Calculated properties

adlayer of AlCl on the Al-terminated (100) surface of NiAl, 1.0 nm² surface supercell | rev-vdW-DF2 (remark: at best metastable in rev-vdW-DF2; a forced packing, past saturation) | φ (coverage 12.1 nm⁻²) 4.94 eV | mean Bader charge per adsorbate at 12.1 per nm² -0.05 e